- Hf3Nb2Sb3 [P4/nmm]: DFT-r2SCAN volume 21.6 Å³/atom
- ordered Ga0.75Al1.25O3 [R3c]: DFT-HSE06 calculated least direct gap 6.41 eV, calculated band gap with spin-orbit coupling 6.32 eV
- CsPb10ScHfO24 [Cm]: r2SCAN+rVV10 shear modulus 22 GPa, Young's modulus 61 GPa
- V14Mo14O76Te [R3]: r2SCAN+rVV10 calculated band gap 0.79 eV
- GaSbO4 [I41md]: DFT-HSE06 calculated least direct gap 2.84 eV, calculated band gap with spin-orbit coupling 2.85 eV
- Ag2HgSiSeS3 [Cm], hydrogen in an interstitial position: a hydrogen-like model (on r2SCAN's band mass) (remark: a hydrogen-like estimate) defect's donor level, below the conduction-band bottom 0.01 eV, defect's deepest level, from the nearer band edge 0.01 eV
- Mn2GeC [P63/mmc]: DFT-r2SCAN density 7.20 g/cm³, energy above competing phases 72 meV/atom, cohesive energy 4.56 eV/atom, states at Fermi level 0.12 per eV per atom
- FeCoAs [F-43m], (311) slab: DFT-r2SCAN surface energy 1.63 J/m2